Calculated properties

Q: What does r²SCAN + SOC give for tetragonal Au<sub>2</sub>PtNi (No. 99)?
A: The orbital contribution to the Pt magnetic moment with spins oriented along the c axis is 0.092 μB, the Ni orbital moment for magnetization along [110] is 0.039 μB and the Pt orbital moment for magnetization along [110] is 0.098 μB.

Task: estimate the r²SCAN+U result for MnAgF₆ (P1̄).
Answer: Ag RMS displacement per axis at 298 K 0.115 Å, Mn RMS displacement per axis at 298 K 0.107 Å and F RMS displacement per axis at 298 K 0.141 Å

Task: estimate the HSE06 hybrid DFT result for tetragonal Bi<sub>2</sub>HoO<sub>4</sub>I (No. 123) (remark: 4f levels left out).
Answer: theoretical band gap including spin-orbit coupling 1.77 eV and theoretical smallest direct gap including spin–orbit coupling (SOC) 2.02 eV

Task: estimate the HSE06 + SOC result for electrons in BiB3O6 (Pca21).
Answer: maximum PF/τ at 300 K 6.0 ×10¹⁰ W/(m K² s), maximum PF/τ at 600 K 11 ×10¹⁰ W/(m K² s) and maximum PF/τ at 900 K 16 ×10¹⁰ W/(m K² s)

Task: estimate the r²SCAN with HSE06 band edges result for Nb on Hf's site in Li2HfO3 (C2/c).
Answer: zero-phonon line (ZPL) for hole capture at q = 0 4.43 eV, reorganization energy for hole capture by the q = 0 defect 1.12 eV, average phonon energy for hole capture in charge state 0 84 meV, lower bound on the Huang–Rhys factor S for hole capture in charge state 0 13.4, ΔE<sub>b</sub> (classical, nonradiative hole capture, q = 0) 2.44 eV and photoluminescence peak energy for radiative recombination of a valence-band hole with the defect in charge state 0 3.31 eV

Task: estimate the r2SCAN meta-GGA result for tetragonal In<sub>6</sub>AuLa (No. 123).
Answer: electric field gradient V<sub>zz</sub> at Au 5.87 ×10²¹ V/m² and η of the EFG at Au 0.00

Q: What does r2SCAN meta-GGA give for the 193Ir nuclear gamma resonance (NGR) spectrum of orthorhombic IrRh<sub>4</sub>Ti (No. 65)?
A: The ΔE<sub>Q</sub>(Ir) is -1.71 mm/s, the electric field gradient V<sub>zz</sub> at Ir is -10.8 ×10²¹ V/m² and the η of the EFG at Ir is 0.43.

Q: What does HSE06 + SOC give for hexagonal WSe<sub>2</sub> (tungsten diselenide) (No. 186)?
A: The intrinsic S<sub>aa</sub>(900 K) is 15 μV/K.

Task: estimate the HSE06 hybrid DFT result for fluorine on the tellurium site in rock-salt lead(II) telluride.
Answer: E(1−/1+) - E<sub>VBM</sub> 0.99 eV and E<sub>CBM</sub> - E(1−/1+) 0.16 eV

Task: estimate the HSE06 hybrid DFT result for Se on Al's site in amorphous LaAlO3 (remark: this method failed its lab check; a learned potential made the glass; the carrier often lies away from the defect).
Answer: σ of ε(+3/+2) − E<sub>VBM</sub> over sites 0.22 eV, σ of ε(+2/+1) − E<sub>VBM</sub> over sites 0.22 eV and σ of ε(+3/+1) − E<sub>VBM</sub> over sites 0.20 eV

Q: What does HSE06 hybrid DFT give for orthorhombic CrCoRb<sub>2</sub>S<sub>4</sub> (No. 70)?
A: The theoretical energy band gap is 0.94 eV.

Q: What does r²SCAN + SOC give for rhombohedral Ni<sub>9</sub>Mg<sub>2</sub>La (No. 166)?
A: The MAE per unit volume is -0.052 MJ/m³ and the magneto-crystalline anisotropy energy E<sub>MCA</sub> is -0.0057 meV per magnetic atom.

Q: What does r2SCAN meta-GGA give for tetragonal GaZn<sub>2</sub>AuBa (No. 107)?
A: The magnitude of the Au quadrupole coupling constant is 153 MHz and the highest nuclear quadrupole resonance frequency of gold is 76.4 MHz.

Q: What does r²SCAN and r²SCAN+rVV10 give for orthorhombic AlInS<sub>3</sub> (No. 36) (remark: signs depend on the cell's orientation)?
A: The ionic contribution to the electro-optic coefficient r<sub>33</sub> is -0.27 pm/V.

Task: estimate the r²SCAN+rVV10 with HSE06 band edges result for a Tm (0001) (P6<sub>3</sub>/mmc) contact to GaF<sub>3</sub> (0001) (R-3c) (remark: this method failed a lab check: a barrier's change between two metals on one substrate; 4f levels left out).
Answer: E<sub>c</sub> − E<sub>F</sub> at the interface 0.23 eV

Task: estimate the r²SCAN with HSE06 band edges result for titanium on the niobium site in triclinic Nb<sub>3</sub>Sc<sub>11</sub>O<sub>24</sub> (No. 1) (site 1a at 0.1 0.58 0.29, in the growth that favours it most) (remark: further charges may be stable).
Answer: formation energy with the Fermi level at midgap 0.10 eV

Task: estimate the r²SCAN + SOC result for tetragonal SnVLa (No. 129).
Answer: La orbital moment for magnetization along the a axis -0.014 μB

Q: What does r²SCAN + SOC give for hexagonal IrMn<sub>3</sub>Sc<sub>2</sub> (No. 194)?
A: The MAE per unit volume is 7.05 MJ/m³, the magneto-crystalline anisotropy energy E<sub>MCA</sub> is 1.4 meV per magnetic atom, the μ₀H_a is 61 T, the dimensionless magnetic hardness (κ) is 10.22 and the upper limit of the energy product is 17 kJ/m³.

Task: estimate the r²SCAN + SOC result for trigonal MnYCsCl<sub>6</sub> (No. 149).
Answer: orbital contribution to the Mn magnetic moment with spins oriented along the c axis 0.004 μB and Mn orbital moment for magnetization along [1 −1 0] 0.004 μB

Task: estimate the r2SCAN meta-GGA result for tetragonal Na<sub>2</sub>IrF<sub>6</sub> (sodium hexafluoroiridate(IV)) (No. 136).
Answer: theoretical band gap including spin-orbit coupling 0.89 eV

Task: estimate the r2SCAN meta-GGA result for post-perovskite calcium iridate.
Answer: N(E<sub>F</sub>) with SOC 0.28 per eV per atom

Q: What does r2SCAN meta-GGA give for monoclinic BiAlB<sub>2</sub>O<sub>6</sub> (No. 5) (at 300 K)?
A: The lattice thermal conductivity κ<sub>L</sub> in the a direction is 5.7 W/m·K, the κ<sub>lat</sub> (b axis) is 1.9 W/m·K and the c-axis lattice thermal conductivity is 4.0 W/m·K.

Task: estimate the r²SCAN+rVV10 result for Ba3PtN (P21/m).
Answer: formation energy from the elements -0.60 eV/atom

Q: What does DD-RSH-CAM give for a hydrogen interstitial defect in trigonal ScAgS<sub>2</sub> (No. 164)?
A: The E(1−/1+) - E<sub>VBM</sub> is 1.57 eV and the E<sub>CBM</sub> - E(1−/1+) is 0.64 eV.